Simulation summary

Within r2SCAN+rVV10, a two-dimensional NbOBr$_{2}$ monolayer with the NbOI$_{2}$-type lattice (at +2% biaxial strain, uniform polarization reversal at fixed lattice, s is the path length over all atoms) (remark: not checked against measurements) is found to have an energy relative to the start at s = 0.06 Å of 7.3 meV per 8-atom cell, an energy relative to the start at s = 0.12 Å of 37.4 meV per 8-atom cell, an energy relative to the start at s = 0.2 Å of 73.4 meV per 8-atom cell, an energy relative to the start at s = 0.29 Å of 32.6 meV per 8-atom cell and an energy relative to the start at s = 0.38 Å of 13.7 meV per 8-atom cell. an NbOI2-type monolayer of NbOCl2 (at +2% biaxial strain, uniform polarization reversal at fixed lattice, s is the path length over all atoms) was studied in r2SCAN+rVV10 (remark: not checked against measurements), where its energy relative to the start at s = 0.06 Å equals 5.6 meV per 8-atom cell, its energy relative to the start at s = 0.13 Å equals 43.6 meV per 8-atom cell, its energy relative to the start at s = 0.2 Å equals 79.4 meV per 8-atom cell, its energy relative to the start at s = 0.3 Å equals 35.9 meV per 8-atom cell and its energy relative to the start at s = 0.39 Å equals 14.2 meV per 8-atom cell.